{"formula": "C interstitial defect near the interface between SiO₂ and the underlying Si₃N₄", "case": "1.3 Å into the amorphous SiO2 from interface 2, bonded to 1 N + 1 O + 1 Si at charge +2, bonded to 1 O + 2 Si at charge -2", "xc": "HISS", "remark": "one site in one model; a metastable level in HSE06; its depth differs with its charge; the same calculation in HSE06 missed its lab check", "defect level (+2/+1) above EV of a-Si₃N₄ [eV]": 0.81}